OC(O)CFO(a) → CFC(O)O(a) + O(a) on the Ir(100) facet was studied in RPBE//rev-vdW-DF2 (remark: not checked against measurements), where its reaction energy (each species adsorbed separately) equals 0.12 eV.